* Cl-covered Si(111) at 3.9 Cl atoms/nm², starting from the clean (2×2) reconstruction with adatoms and rest atoms, reaction HCl(g) → Cl(surface) + 1/2 H2(g), simulation cell with a 1.53 nm² cross-section parallel to the surface: RPBE//r2SCAN+rVV10 (remark: r2SCAN+rVV10 missed its lab check on metals) mean energy of reaction for building up this coverage from zero -1.47 eV